DFT results

crystal & symmetry & functional & CIELAB lightness L* & CIE a* & CIE b* & C*ab \\
\hline
Ru₂NiYB & P4/mmm, no. 123 & r2SCAN & 78 & -1 & 2 & 3 \\
CaYIr & C2/m & r2SCAN & 74 & 4 & 0.00 & 4 \\
Mn₅Nb₄Ta & P4/mmm, no. 123 & r2SCAN & 84 & -1 & 1 & 1 \\
RhZr₆Sb₂ & P-62m, no. 189 & r2SCAN & 78 & -1 & 6 & 6 \\
ZnIrHf₂ & P2₁/m, no. 11 & r2SCAN & 77 & -2 & 8 & 9 \\
Ir₃Co₃Cr₂ & P-6m2, no. 187 & r2SCAN & 86 & -2 & 3 & 4 \\
Sc2CoNiAl4 & Amm2 & r2SCAN & 78 & 1 & 1 & 1 \\
Ga₂PdRhLa & P4/nmm, no. 129 & r2SCAN & 80 & 0.00 & 7 & 7 \\
IrFeTi₂Sb₂ & R3m, no. 160 & r2SCAN & 74 & -2 & -2 & 3 \\
CeTe & Fm-3m, no. 225 & r2SCAN+rVV10 & 56 & 27 & 24 & 36 \\
PdIrBaGe₂ & I-4m2, no. 119 & r2SCAN & 75 & -2 & 11 & 11 \\
AlNi₄Zr₂Sb & P-3m1, no. 164 & r2SCAN & 75 & -3 & -2 & 3 \\
ZnAg₂Mg₄ & R-3m, no. 166 & r2SCAN & 92 & -3 & -1 & 4 \\
PtIr₃Sr₂Si₄ & P-4m2, no. 115 & r2SCAN & 77 & 9 & 6 & 10 \\
In₂Hf₅ & C2/m, no. 12 & r2SCAN & 77 & 1 & 2 & 2 \\
Ga₃NiSr₂ & Pmm2, no. 25 & r2SCAN & 82 & -4 & 18 & 18 \\